- tetragonal WSiO4 (I-4m2): GGA-PBE formation energy per atom -2.0 eV/atom
- monoclinic SiSeCl2 (C2/m): rev-vdW-DF2 formation energy per atom -0.3 eV/atom
- tetragonal ordered Sr0.5Ca0.5TiO3 (P4/mmm): GGA-PBEsol (remark: doubtful: it includes the strain energy of another functional's geometry) formation energy per atom -3.2 eV/atom
- 1T-niobium(IV) telluride (P-3m1): r²SCAN (remark: doubtful: it includes the strain energy of another functional's geometry) formation energy per atom -0.5 eV/atom
- Ba2SrTi3O9 (P4/mmm): GGA-PBEsol formation energy per atom -3.2 eV/atom
- Cd2STe (P3m1): PBE+D3 (remark: doubtful: it includes the strain energy of another functional's geometry) formation energy per atom -0.5 eV/atom
- monoclinic Ba3Zn2As4 (C2/m): GGA-PBE formation energy per atom -0.9 eV/atom
- CuIr (P4/mmm): SevenNet-l3i5 (machine-learned potential) formation energy per atom 0.3 eV/atom